| compound | space group | system | method | remark | result |
|---|---|---|---|---|---|
| Ge | Fd-3m, cubic | ordered alloy with Si substituting for 1 of 8 Ge atoms, electrically neutral P-43m cell of Ge7Si, shear loading along [11-2] on (111), fully relaxed apart from the imposed shear | RPBE | - | true shear stress (at 1.4% shear strain) 0.55 GPa; true shear stress (at 3.5% shear strain) 1.33 GPa; true shear stress (at 7% shear strain) 2.49 GPa; true shear stress (at 10.5% shear strain) 3.48 GPa; true shear stress (at 14% shear strain) 4.25 GPa; true shear stress (at 17.5% shear strain) 4.82 GPa |
| La2O3 | P-3m1 | A-type structure, in shear on (11-20) along [0001], other stresses relaxed | PBEsol | the indices depend on the axes' setting, which may be turned 180° about c from the usual one | true shear stress (at 38.5% shear strain) 5.67 GPa |
| SiO2 | P3121, trigonal | low-quartz structure, shear plane (0001), shear direction [-12-10], all other stresses zero | r2SCAN | the indices depend on the axes' setting, which may be turned 180° about c from the usual one | true shear stress (at 1.4% shear strain) 0.74 GPa; true shear stress (at 3.5% shear strain) 1.78 GPa; true shear stress (at 7% shear strain) 3.48 GPa; true shear stress (at 10.5% shear strain) 5.27 GPa |
| Ta | Im-3m, cubic | (110)[001] shear loading, all other σij = 0 | PBEsol | - | true shear stress (at 1.4% shear strain) 1.09 GPa; true shear stress (at 3.5% shear strain) 2.60 GPa; true shear stress (at 7% shear strain) 4.61 GPa; true shear stress (at 10.5% shear strain) 6.39 GPa; true shear stress (at 14% shear strain) 8.55 GPa |
| Si | Fd-3m | ordered alloy with Se on 1 of 16 Si sites, neutral Si15Se cell of symmetry F-43m, in shear on (111) along [11-2], other stresses relaxed | r2SCAN | - | true shear stress (at 1.4% shear strain) 0.50 GPa; true shear stress (at 3.5% shear strain) 1.17 GPa; true shear stress (at 7% shear strain) 2.04 GPa; true shear stress (at 10.5% shear strain) 2.83 GPa; true shear stress (at 14% shear strain) 3.69 GPa; true shear stress (at 17.5% shear strain) 4.48 GPa |
| SiC | P63mc, hexagonal | 4H, relaxed (pure) shear in the (0001)[1-100] system | r2SCAN | - | true shear stress (at 21% shear strain) 29.7 GPa; true shear stress (at 24.5% shear strain) 32.4 GPa; true shear stress (at 28% shear strain) 34.3 GPa; true shear stress (at 28.9% shear strain) 34.4 GPa; true shear stress (at 29.3% shear strain) 34.0 GPa |
| Ti | P63/mmc, hexagonal | (10-10)[-12-10] shear loading, all other σij = 0 | PBEsol | in r2SCAN the structure is unstable, or nearly so, even before it's strained; sensitive to the electronic smearing | true shear stress (at 1.4% shear strain) 0.62 GPa; true shear stress (at 3.5% shear strain) 1.49 GPa; true shear stress (at 7% shear strain) 2.69 GPa; true shear stress (at 8.8% shear strain) 2.86 GPa; true shear stress (at 10.5% shear strain) 2.78 GPa; true shear stress (at 14% shear strain) 2.44 GPa |
| GaAs | F-43m, cubic | (111)[11-2] shear loading, all other σij = 0 | RPBE | - | true shear stress (at 1.4% shear strain) 0.45 GPa; true shear stress (at 3.5% shear strain) 1.09 GPa; true shear stress (at 7% shear strain) 2.06 GPa; true shear stress (at 10.5% shear strain) 2.90 GPa; true shear stress (at 14% shear strain) 3.60 GPa; true shear stress (at 17.5% shear strain) 4.19 GPa |